At the DFT-r2SCAN level, hexagonal barium aluminum oxide (BaAl2O4) (P6_3, No. 173) shows a magnetization M of 0.00 μ_B/atom.
According to DFT-r2SCAN, tetragonal LaMn2P2 (I4/mmm, No. 139) has a magnetization M of 0.00 μ_B/atom.
According to DFT-r2SCAN, tetragonal B2CNi2Pr (I4/mmm, No. 139) (remark: 4f moments left out) has a magnetization M of 0.00 μ_B/atom.
At the DFT-r2SCAN level, orthorhombic LiNdO6Ti2 (Pmc2_1, No. 26) (remark: 4f moments left out) shows a magnetization M of 0.00 μ_B/atom.
At the DFT (LDA) level, tetragonal N5Ta4 (I4/m, No. 87) shows a magnetization M of 0.00 μ_B/atom.
At the r²SCAN+rVV10 level, tetragonal Cl4MgSr (I4_1/a, No. 88) shows a magnetization M of 0.00 μ_B/atom.
At the DFT-r2SCAN level, orthorhombic LaNi4Rh (Cmmm, No. 65) shows a magnetization M of 0.37 μ_B/atom.
According to r²SCAN+rVV10, antiperovskite AlCY3 has a magnetization M of 0.00 μ_B/atom.
According to DFT-r2SCAN, Ca8MnFe2N8 (C2/m) has a magnetization M of 0.05 μ_B/atom.
According to r²SCAN+U, triclinic potassium gadolinium double molybdate (remark: the magnetic order is undecided) has a magnetization M of 0.00 μ_B/atom.
According to r²SCAN+rVV10, monoclinic Cu8K3S4Te2 (C2/m, No. 12) has a magnetization M of 0.00 μ_B/atom.
According to DFT-r2SCAN, tetragonal GeMg2P4Sn (I-4, No. 82) has a magnetization M of 0.00 μ_B/atom.
According to DFT-r2SCAN, LaAgTl2 (I4/mmm) has a magnetization M of 0.00 μ_B/atom.
At the DFT-r2SCAN level, orthorhombic Ge5Ir3La2 (Ibam, No. 72) shows a magnetization M of 0.00 μ_B/atom.
At the DFT-r2SCAN level, MgAg6Cd (Pmm2) shows a magnetization M of 0.00 μ_B/atom.
At the r²SCANh level, alpha-trizinc divanadate shows a magnetization M of 0.00 μ_B/atom.
At the DFT-r2SCAN level, triclinic F6InNi (P-1, No. 2) shows a magnetization M of 0.12 μ_B/atom.
According to r²SCANh, triclinic MoN4Sc3 (P-1, No. 2) has a magnetization M of 0.00 μ_B/atom.
According to DFT-r2SCAN, MoSn2 (I4/mmm) has a magnetization M of 0.00 μ_B/atom.
At the DFT-r2SCAN level, tetragonal As2Ni7Zn (I4/mmm, No. 139) shows a magnetization M of 0.00 μ_B/atom.
At the DFT-r2SCAN level, cubic FeMn (Pm-3m, No. 221) shows a magnetization M of 0.00 μ_B/atom.
At the HSE06+D3 level, orthorhombic AlNOZn (Pca2_1, No. 29) shows a magnetization M of 0.00 μ_B/atom.
According to DFT-r2SCAN, monoclinic Hf2Sb3Te (Cm, No. 8) has a magnetization M of 0.00 μ_B/atom.
At the r²SCAN+U level, monoclinic MnO6RbWY (P2_1, No. 4) shows a magnetization M of 0.00 μ_B/atom.
According to r²SCAN+rVV10, tetragonal Cu2MgSnTe4 (I-42m, No. 121) has a magnetization M of 0.00 μ_B/atom.
According to HSEsol, In4SnTe8 (R3m) has a magnetization M of 0.00 μ_B/atom.
At the r²SCAN0 level, hibonite (calcium hexaluminate) shows a magnetization M of 0.00 μ_B/atom.
According to DFT-HSE06, Sr3V2O8 (Cmce) has a magnetization M of 0.00 μ_B/atom.
At the DFT-r2SCAN level, rhombohedral Nd3O6Sc (R-3, No. 148) (remark: 4f moments left out) shows a magnetization M of 0.00 μ_B/atom.
At the HSE06+D3 level, rhombohedral Bi2CaTe4 (R-3m, No. 166) shows a magnetization M of 0.00 μ_B/atom.
At the r²SCAN+rVV10 level, orthorhombic CuSrTe3Y (Cmcm, No. 63) shows a magnetization M of 0.00 μ_B/atom.
According to r²SCAN+rVV10, monoclinic Ag2O4SiZn (Pc, No. 7) has a magnetization M of 0.00 μ_B/atom.